Calculated properties

| formula | symmetry | functional | result |
|---|---|---|---|
| C8H8N2S2 | P21/c | r2SCAN+rVV10 | average volume of carbon atoms by Bader partitioning 10.1 Å3; average volume of hydrogen atoms by Bader partitioning 4.5 Å3; average volume of nitrogen atoms by Bader partitioning 16.7 Å3; average volume of sulfur atoms by Bader partitioning 30.6 Å3 |
| MgAl2GeO6 | C2/c | DFT-r2SCAN | Al 3p electron count per atom (filled states) 0.7; occupied Al 3p band centre relative to the VBM -3.83 eV; Ge 4s electron count per atom (filled states) 0.6; occupied Ge 4s band centre relative to the VBM -7.78 eV; Ge 4p electron count per atom (filled states) 1.0; occupied Ge 4p band centre relative to the VBM -4.75 eV |
| Y4AlGe3 | Pmm2 | DFT-r2SCAN | V_zz(Al) 1.68 ×10²¹ V/m²; Al quadrupolar asymmetry parameter η_Q 0.89; absolute value of the nuclear quadrupole coupling constant of aluminum 5.97 MHz; highest Al NQR frequency 1.61 MHz |
| CsRb2InCl6 | P21/c | r2SCAN+rVV10 | volume per atom 33.1 Å3/atom |